Calculated properties

With a mean-field microkinetic model on rev-vdW-DF2 (worse than guessing on published processes), we obtain for Mo-on-Mo(110) thermal ALD (precursor: (C5H5)Mo(CO)2NO, first reactant gas: CH₃CH₂I, second reactant gas: H₂) (doses: 10 Pa for 2 s then 100 Pa for 10 s then 100 Pa for 10 s, with 5 s purges) (remark: this model missed its lab check; the model has no sink for the precursor's carbon, so any that stays limits growth; no growth of Mo, with solid C favoured; that may be false, as this functional puts deposition too far uphill) a net Mo growth per cycle at 100 °C of 0.00 atoms/nm², a net Mo growth per cycle at 200 °C of 0.00 atoms/nm² and a net Mo growth per cycle at 300 °C of 0.00 atoms/nm².
With a mean-field microkinetic model on RPBE//rev-vdW-DF2 (worse than guessing on published processes), we obtain for Mo₃Si-on-Mo₃Si(110) thermal ALD (Si-terminated starting surface, Mo(CO)₆ pulse then SiH₄ pulse) (doses: 10 Pa for 2 s then 100 Pa for 10 s, with 5 s purges) (remark: this model missed its lab check; growth from the precursor alone may be false; the model has no sink for the precursor's carbon, so any that stays limits growth; no growth of Mo3Si; that may be false, as this functional puts deposition too far uphill) a net Mo growth per cycle at 100 °C of 0.00 atoms/nm², a net Si growth per cycle at 100 °C of 0.00 atoms/nm², a net Mo growth per cycle at 200 °C of 0.00 atoms/nm², a net Si growth per cycle at 200 °C of 0.00 atoms/nm², a net Mo growth per cycle at 300 °C of 0.00 atoms/nm² and a net Si growth per cycle at 300 °C of 0.00 atoms/nm².
Calculations on the MoSi₂ film grown by thermal ALD from successive MoI₄, SiCl₄ and H₂ exposures, in that order, on Si-terminated tetragonal-phase MoSi₂(112) (doses: 10 Pa for 2 s then 100 Pa for 10 s then 100 Pa for 10 s, with 5 s purges) with a mean-field microkinetic model on rev-vdW-DF2 (worse than guessing on published processes) (remark: this model missed its lab check; growth from the precursor alone may be false; no growth of MoSi2, with solid MoI2 favoured; that may be false, as this functional puts deposition too far uphill) yield a net Mo growth per cycle at 200 °C of 0.00 atoms/nm² and a net Si growth per cycle at 200 °C of 0.00 atoms/nm².